Compound; Case; Theory; Remark; ΔE (final state − neutral dangling bond − gas-phase H2 − hole at 4H-SiC valence-band maximum) [eV]
O dangling bond (backed by one Si) near the interface of SiO2 on the polar faces of 4H-SiC; 3.3 Å into the amorphous SiO2 from interface 1, the Si face, (0001), of 4H-SiC against SiO2, total charge +1, reaction: among the atoms of O-H + H on an anion, a step that breaks Si-C, O-H and O-H and forms C-H and O-H; r2SCAN; "one path at one site in one model; an end point may not be fully relaxed; the path dips below its end; the same calculation in HSE06 missed its lab check"; -4.97